Computed values

Crystal	Symmetry	Functional	Remark	Debye temperature ΘD from the average sound velocity [K]
Mo2WO9	Cmmm	PET-MAD-S 1.6 (machine-learned potential)	-	635.7
Y3NbO7	Cmcm	MACE-MPA-0+D3(BJ) (machine-learned potential)	-	563.8
CsPbI2Cl	P4/mmm	PET-OMAD-S (machine-learned potential)	-	111.6
Pd3Sb4	C2/m	SevenNet-0 (machine-learned potential)	-	138.9
Ga2AsN	P-4m2	PBEsol	-	383.5
In3Al2As2Sb3	Imm2	PBE	doubtful	237.7
zinc-blende Si0.5Ge0.5	-	r2SCAN	-	475.2
MoIrO4	P2_1/c	PET-OMat-S (machine-learned potential)	-	469.0